Task: estimate the GGA-PBEsol result for RuAsS in P21.
Answer: V/N 16 Å³ per atom

Task: estimate the DFT-LDA result for NbScCa$_2$O$_6$ in Fm-3m.
Answer: V/N 12 Å³ per atom

Q: What does MACE-MPA-0 (machine-learned potential) give for NiAlNa$_2$O$_4$ in P2/m (remark: not the ground state)?
A: The V/N is 10 Å³ per atom.

Task: estimate the GGA-PBEsol result for RuAgNaCl$_6$ in P312.
Answer: V/N 24 Å³ per atom